DFT results

Within PET-MAD-S 1.6+D3(BJ) (machine-learned potential), NaAg2AlF6 (R-3) is found to have a volume of 12.1 Å^3/atom.
SnSiS2Se2 (C2) was studied in DFT-PBEsol, where its enthalpy of formation equals -0.43 eV per atom.
Within DFT-r2SCAN, MgCaZn3Te5 (Imm2) is found to have an enthalpy of formation of -0.84 eV per atom.
TiSi6C7 (R3m) was studied in PET-OMAD-S (machine-learned potential), where its lowest zone-centre optic mode frequency (negative when imaginary) equals 80.32 cm^-1, its orientation-averaged phonon thermal conductivity at 300 K equals 145.9 W/m·K, its κph(300 K) perpendicular to the c axis equals 193.8 W/m·K, its c-axis phonon thermal conductivity κph at T = 300 K equals 50.10 W/m·K and its mean κ_lat of the monoisotopic crystal at T = 300 K equals 165.7 W/m·K.